* CsZnInAs<sub>2</sub> (space group C2/m): r²SCAN+rVV10 shifted to the HSE06 gap refractive index along the c axis at 589 nm 3.16, refractive index for 589 nm light polarised parallel to the b-axis 3.41, index of refraction for 589 nm light polarized perpendicular to the bc-plane 3.86
* PbHF<sub>3</sub> (space group P2<sub>1</sub>/m): r²SCAN shifted to the HSE06 gap with spin–orbit coupling refractive index at 26° from [001] at a wavelength of 589 nm 1.76, refractive index for 589 nm light polarised parallel to the b-axis 1.78, index of refraction at 13° to the a-axis for a wavelength of 589 nm 1.82
* o-CsCu<sub>5</sub>S<sub>3</sub>: r²SCAN shifted to the HSE06 gap n<sub>a</sub>(589 nm) 3.46, refractive index for 589 nm light polarised parallel to the b-axis 3.56, refractive index along the c axis at 589 nm 2.69
* YTiBO<sub>5</sub> (space group C2/c): r²SCAN shifted to the HSE06 gap index of refraction at 6° to the a-axis for a wavelength of 589 nm 2.11, refractive index for 589 nm light polarised parallel to the b-axis 2.14, principal refractive index at 589 nm (axis nearly normal to the ab plane) 2.18